{"compound": "bond cleavage in SiCl2* yielding SiCl* and Cl* on the Ni/Si-terminated (111) facet of NiSi decorated with Si adatoms at 13.0 nm⁻²", "system": "1.16 nm² cell", "method": "optB88-vdW//rev-vdW-DF2", "remark": "the same calculation in rev-vdW-DF2 missed its lab check on clean surfaces' barriers", "activation energy from the adsorbed reactant [eV]": 0.63, "reverse activation energy relative to the separately adsorbed products [eV]": 0.83, "saddle-point energy with respect to the gaseous reactant [eV]": -1.53, "transition-state energy relative to that on the clean surface, both referenced to the gas phase [eV]": 0.41}
{"compound": "low-density a-InGaZnO4 (ρ = 5.53 g/cm³)", "system": "O atom (bonded to 2 In, 1 Ga and 1 Zn at 1.86 to 2.49 Å), defect-free, quenched sample 1", "method": "r²SCAN", "remark": "such values missed their lab check; a learned potential made the glass", "C_Q(¹⁷O) [MHz]": 3.69, "electric field gradient asymmetry parameter": 0.59}
{"compound": "amorphous Si3N4 with 4.3 NH2 and 4.3 NH per 100 Å² of surface", "system": "reaction benzaldehyde → C7H6O* (in which the surface's Si-N bond parts), 1.16 nm² cell", "method": "optB88-vdW//r2SCAN+rVV10", "remark": "r2SCAN+rVV10 missed its lab check on barriers; its edge-sharing tetrahedra may be unusually reactive; one patch of a glass that a learned potential made; the slab has a lower form", "energy barrier with respect to the adsorbed state [eV]": 1.23, "ΔE_TS (vs. separated reactants) [eV]": 0.34}
{"compound": "EtSH adsorbed on dried amorphous SiO2, with strained, exposed Si and 1.4 free OH per nm²", "system": "coverage 0.69 per nm², intact", "method": "r2SCAN+rVV10", "remark": "one small patch, and a learned potential made the glass; the surface is metastable, as it has a lower form; at best metastable, as a reacted form is lower in r2SCAN+rVV10", "adsorption-induced deformation energy of the surface [eV]": 0.78, "E(adsorbate in adsorbed geometry) − E(relaxed free adsorbate) [eV]": 0.03, "interaction energy between the deformed adsorbate and the deformed surface [eV]": -1.83, "nonlocal dispersion contribution to the adsorption energy [eV]": -0.28}
{"compound": "neutral Cd atom interacting with a neutral Cs atom in vacuum", "system": "lowest electronic state found, positive if the Cs end is positive", "method": "scalar-relativistic r2SCAN", "dipole moment with the atoms 0.35 Å apart [D]": 3.74, "dipole moment with the atoms 0.4 Å apart [D]": 3.95, "dipole moment with the atoms 0.45 Å apart [D]": 2.32, "dipole moment with the atoms 0.5 Å apart [D]": -0.43, "dipole moment with the atoms 0.6 Å apart [D]": -0.08, "dipole moment with the atoms 0.7 Å apart [D]": 0.99}
{"compound": "clean (100)-oriented TiN surface", "system": "hexamethyldisilazane adsorbed, 1.16 nm² cell, gas at 10 Pa", "method": "transition-state theory on rev-vdW-DF2//r2SCAN+rVV10", "remark": "not checked against measurements", "log10(equilibrium coverage) of the molecularly adsorbed species at 250 °C, as a fraction of sites and with reactions neglected": -7.8}
{"compound": "tetragonal rutile stannic oxide", "system": "point defect Vac_Sn, charge -3, spin 1/2, about C1 symmetry, nucleus: O with 3 Sn at 2.07 to 2.08 Å, 2.61 Å from the atom with the most spin", "method": "HSE06", "a_iso(¹⁷O) [MHz]": -13.4, "anisotropic part b of the ¹⁷O hyperfine interaction (A∥ = a_iso + 2b) [MHz]": -12.1, "e²qQ/h for ¹⁷O [MHz]": 5.79, "asymmetry parameter η": 0.11, "Voronoi atomic spin population ρ [electrons]": 0.065, "integrated s spin density inside the atomic PAW sphere [electrons]": 0.002}
{"compound": "gas-phase reaction ScCl2(OEt) → ScCl2 + OEt", "method": "ωB97M(2)//PBE0-D3(BJ)", "remark": "not checked against measurements", "ΔH_diss(298 K) of the bond [kJ mol⁻¹]": 492.7}
{"compound": "Hf(CH3NCH2)(N(CH3)2)3 adsorbed on Hf/N-terminated HfN(100)", "method": "rev-vdW-DF2", "remark": "the program warned about an electronic state", "nearest-neighbour Hf_ads–N_surf distance [Å]": 2.34, "shortest Hf_ads–Hf_surf distance [Å]": 3.20, "nearest-neighbour C_ads–Hf_surf distance [Å]": 2.57, "nearest-neighbour N_ads–Hf_surf distance [Å]": 2.31, "Hf–C bond distance in the adsorbate [Å]": 2.33, "longest Hf-N bond length in the adsorbate [Å]": 2.26}
{"compound": "oxygen vacancy near the a-Al2O3/a-InGaZnO4 interface", "system": "1.4 Å into the amorphous Al2O3 from interface 2, total charge +2, reaction: H in the O vacancy + H on a nearby anion → the vacancy + H2", "method": "HISS + transition-state theory with a kT/h prefactor", "remark": "one path at one site in one model; the start differs between HSE06 and r2SCAN; not checked against measurements", "log10 of the ZPE-corrected forward rate constant in s⁻¹ at 125 °C": -4.6, "log10 of the ZPE-corrected forward rate constant in s⁻¹ at 400 °C": 2.8}
{"compound": "gaseous PCl2(OtBu)⁻", "system": "doublet, anion of: (tert-butoxy)dichlorophosphine", "method": "ωB97X-D3(BJ)", "shortest central atom–ligand distance d(P–Cl) [Å]": 2.418, "max. central atom-ligand distance d(P-Cl) [Å]": 2.439, "interatomic distance d(P-O) [Å]": 1.609, "chlorine–phosphorus–chlorine angle [deg]": 162, "angle subtended at P by Cl and O [deg]": 93}
{"compound": "free-standing rock-salt (Fm-3m) MgO(100) slab with 8 cation layers", "system": "2×2 cell, with 1 × (3 O replaced by 2 N) on each face per 35 Å² cell", "method": "r2SCAN+rVV10", "remark": "not checked against measurements", "surface energy (mean of both faces, relative to the crystal and free NH3 and H2O at 0 K) [J/m2]": 5.50, "energy relative to the bulk rock salt (Fm-3m) phase and free NH3 and H2O at 0 K [meV per cation]": 752.5, "substitution energy relative to the bare film per 3 O replaced with 2 N, with NH3 as reactant and H2O as product (negative if favourable) [eV]": 9.230, "absolute value of the vacuum-level discontinuity across the film [eV]": 0.01, "ionisation energy minus that of the adsorbate-free film (taken from the bulk valence band edge, mean of both sides) [eV]": 1.15}
{"compound": "reaction Mo(CH3NCH2)(N(CH3)2)3* → Mo(N(CH3)2)3* + CH3NCH2* on Mo(110)", "method": "r2SCAN+rVV10//rev-vdW-DF2", "remark": "this method puts whole depositions too far uphill", "surface reaction energy ΔE, each adsorbate in its own cell [eV]": -1.18}
{"compound": "clean Cu(111)", "system": "reaction [CH3O3S]* + Ru(tmm)(CO)3 → [CH3O3S]Ru(tmm)(CO)2* + CO (Ru(tmm)(CO)3 = tricarbonyl(trimethylenemethane)ruthenium) at a full inhibitor layer of methanesulfonic acid (bound by MeSO3H → CH3SO3* + ½ H2; 5.4 per nm²), less one molecule per cell,, 1.48 nm² cell", "method": "r2SCAN+rVV10", "remark": "not checked against measurements; the reference layer relaxed to a lower form", "ΔE_TS (vs. separated reactants) [eV]": 1.21, "energy barrier with respect to the adsorbed state [eV]": 1.84, "ΔE_r for forming the adsorbed products from the non-interacting reactants [eV]": 0.71, "overall reaction energy, separated reactants to separated products [eV]": 0.97}
{"compound": "amorphous Al2O3 surface with 7.2 F atoms per nm²", "system": "reaction F* + HfCl4 → Cl* + HfFCl3, 1.11 nm² cell, gas at 10 Pa", "method": "transition-state theory on ωB97M-V//r2SCAN+rVV10", "remark": "r2SCAN+rVV10 missed its lab check on sticking probabilities; a higher saddle may lie on the way; a lower path may exist; includes a rearrangement of the surface; one patch of a glass that a learned potential made; other bonds change too; the saddle may be that of another motion; the slab has a lower form; with estimated vibrations", "lg(r_net / s⁻¹) per site, competing pathways excluded, T = 150 °C": -0.5, "lg(r_net / s⁻¹) per site, competing pathways excluded, T = 250 °C": 2.6, "lg(r_net / s⁻¹) per site, competing pathways excluded, T = 350 °C": 3.7, "lg(r_net / s⁻¹) per site, competing pathways excluded, T = 450 °C": 3.4}
{"compound": "Ir(111) with one fcc-bound O atom per four top-layer Ir atoms (2×2 periodicity)", "system": "surface Ir atom (bonded to H and 9 Ir, and to Si of the adsorbate; 1.1 Å below the adsorbate-free surface's top heavy atom; one of 2 alike) beside reacted SiH3Cl (split into ClSi (on Ir and O), 2 × H (on Ir) and OH (with O from the slab, with no bond to the surface)), coverage 0.98 per nm²", "method": "RPBE ΔSCF on r2SCAN+rVV10 geometries", "remark": "its lab check passed, but had no case like this; other products may be lower", "E_B(Ir 4f7/2) (E_F = 0, calibrated to one experimental line) [eV]": 60.69, "ΔE_B(Ir 4f7/2) relative to the substrate line [eV]": -0.12}
{"compound": "YF3(010)", "system": "ligand transfer F* + SiHCl(CH3)2 → Cl* + SiHF(CH3)2, which hands Cl to a top Y atom (originally bonded to 8 F), 1.66 nm² cell", "method": "transition-state theory on r2SCAN+rVV10", "remark": "this method missed its lab check on barriers", "lg(r/s⁻¹) per free surface site at 150 °C, starting from the gas at a pressure of 1 Torr": -2.2, "lg(r/s⁻¹) per free surface site at 250 °C, starting from the gas at a pressure of 1 Torr": -1.7, "lg(r/s⁻¹) per free surface site at 350 °C, starting from the gas at a pressure of 1 Torr": -1.4, "lg(k/s⁻¹) at 150 °C, reactant already adsorbed": 3.2, "lg(k/s⁻¹) at 250 °C, reactant already adsorbed": 4.9, "lg(k/s⁻¹) at 350 °C, reactant already adsorbed": 6.0}
{"compound": "1,2,4-triazole adsorbed on hydroxylated monoclinic HfO2(-111), with 2.3 terminal OH and 2.3 bridging OH per nm²", "system": "coverage 0.76 per nm², intact", "method": "HSE06-D3//r2SCAN+rVV10", "remark": "not checked against measurements", "E_ad (negative values indicate attraction to the surface) [eV]": -1.65}
{"compound": "polar orthorhombic (Pca21) ZrO2 with La on 12.5% of the cation sites, Si on 6.25% of the cation sites and compensating vacancies on 3.12% of the O sites", "system": "stress-free, one quasi-random Zr26La4Si2O62 cell", "method": "LDA", "remark": "not checked against measurements; the polar phase is strongly distorted", "calculated energy band gap (counting any defect levels) [eV]": 3.62}
{"compound": "dissociative electron attachment to gas-phase WHCl5 yielding WHCl4⁻ + Cl", "method": "ωB97M-V//ωB97X-D3(BJ)", "remark": "not checked against measurements; far from the other functionals", "thermochemical threshold E_th(0 K) [eV]": -1.18}
{"compound": "appearance of H⁺ from gaseous GeH2(OH2) under electron impact (co-products: GeH(OH2) + 2 e⁻)", "method": "PBE0-D3(BJ)//ωB97X-D3(BJ)", "remark": "not checked against measurements", "thermochemical threshold E_th(0 K) [eV]": 16.51}
{"compound": "bare Ru(0001)", "system": "C atom (bonded to 3 H and Al, and to Ru of the surface; C-Al 2.01 Å, C-surface Ru 2.54 Å; one of 2 alike) of intact adsorbed AlMe3, coverage 0.99 per nm²", "method": "RPBE ΔSCF on r2SCAN+rVV10 geometries", "remark": "not checked against measurements; at best metastable, as a reacted form is lower", "C 1s binding energy shift relative to C bonded to 3 H and Al in gas-phase trimethylaluminum, with the work function of the adsorbate-free surface added [eV]": -1.09}
{"compound": "enolic acetylacetone (acacH) on clean Ti(0001)", "system": "coverage 0.84 per nm², intact", "method": "rev-vdW-DF2", "remark": "the program warned about an electronic state; at best metastable, as a reacted form is lower in r2SCAN+rVV10", "shortest interfacial O-Ti bond, adsorbate O to substrate Ti [Å]": 2.01}
{"compound": "SiO2/Si3N4 stack (structure 2)", "system": "N dangling bond (backed by two Si) (charge +1; 5.3 Å into the amorphous Si3N4 from the interface; nearest its centre are N at 0.0 Å, N at 1.5 Å and Si at 1.7 Å) in a stack", "method": "PBEsol on HSE06 geometries", "remark": "atoms' shifts narrowly missed their lab check; one small model of the interface", "change in initial-state N 1s binding energy caused by the defect at one atom 0.0 Å from its centre [eV]": 2.58, "change in initial-state N 1s binding energy caused by the defect at one atom 1.5 Å from its centre [eV]": 3.17, "change in initial-state Si 2p binding energy caused by the defect at one atom 1.7 Å from its centre [eV]": 1.45, "change in initial-state Si 2p binding energy caused by the defect at one atom 1.8 Å from its centre [eV]": 0.99, "change in initial-state N 1s binding energy caused by the defect at one atom 2.7 Å from its centre [eV]": 0.32, "change in initial-state Si 2p binding energy caused by the defect at one atom 2.8 Å from its centre [eV]": 1.09}
{"compound": "surface reaction Al(CH3CH(CH2)CH3)3I(ads) → Al(CH3CH(CH2)CH3)3(ads) + I(ads) on θ-CuAl2(001) with Al termination", "method": "harmonic transition-state theory on rev-vdW-DF2", "remark": "this method missed its lab check on barriers", "log10 of the rate constant of the forward reaction in s⁻¹ at 200 °C": 7.9, "log10 of the rate constant of the forward reaction in s⁻¹ at 300 °C": 8.8, "log10 of the rate constant of the forward reaction in s⁻¹ at 400 °C": 9.4, "log10 of the reverse rate constant in s⁻¹ at 300 °C, per site at unit coverages": 7.9}
{"compound": "amorphous In-Ga-Zn-O (In:Ga:Zn = 1:3:6)", "system": "In atom (bonded to 5 O at 2.05 to 2.31 Å), defect-free, quenched sample 4", "method": "r²SCAN", "remark": "such values missed their lab check, which had only other elements; a learned potential made the glass", "¹¹⁵In NQCC (C_Q) [MHz]": 319, "electric field gradient asymmetry parameter": 0.81}
{"compound": "Re(0001) surface", "method": "PBEsol", "WF [eV]": 5.07}
{"compound": "4H-silicon carbide", "system": "point defect Ir_i, net spin 1 μB at charge +2 and 0 μB at charge +1, in a metastable form at charge +1", "method": "HSE06", "remark": "one charge is never the lowest (negative U)", "transition level ε(2+/+) measured from the VBM [eV]": 1.59, "transition level ε(2+/+) measured down from the CBM [eV]": 1.55}
{"compound": "appearance of H⁺ from gaseous GaH3(OH2) under electron impact (co-products: GaH2(OH2) + 2 e⁻)", "method": "PBE0-D3(BJ)//ωB97X-D3(BJ)", "remark": "not checked against measurements", "thermochemical threshold E_th(0 K) [eV]": 17.00}
{"compound": "dissociative electron attachment to gas-phase FeBr2(CO)4 yielding Br⁻ and FeBr(CO)4", "method": "ωB97M-V//ωB97X-D3(BJ)", "remark": "not checked against measurements", "thermochemical threshold E_th(0 K) [eV]": -1.02}
{"compound": "lone zinc adatom on suspended monolayer 1H-MoS2 with one oxygen dopant replacing an S atom of the upper face", "system": "where it lands from above, in a periodic sheet of 81 atoms", "method": "r2SCAN+rVV10", "absolute HOMO level on the vacuum scale, atom side [eV]": -5.62, "E_LUMO vs. vacuum level on the side with the atom [eV]": -4.50}
{"compound": "amorphous In-Ga-Zn-O (In:Ga:Zn = 5:1:6)", "system": "O atom (neighbours Zn at 1.95 Å (which has 4 O), Zn at 1.98 Å (4 O), Zn at 1.99 Å (3 O), Zn at 2.00 Å (4 O); 2.34 Å from the defect) at an O vacancy (charge 0; the missing O was bonded to 1 In and 3 Zn; nearest metals In at 1.5 Å, Zn at 1.8 Å, Zn at 1.9 Å, Zn at 2.6 Å and Zn at 3.0 Å)", "method": "r²SCAN", "remark": "not checked against measurements; a learned potential made the glass; with the core hole its sign may differ", "initial-state O 1s core-level binding energy shift relative to the O average in the defect-free film [eV]": 0.47, "initial-state ΔBE(O 1s) vs. the same atom without the defect [eV]": 0.42}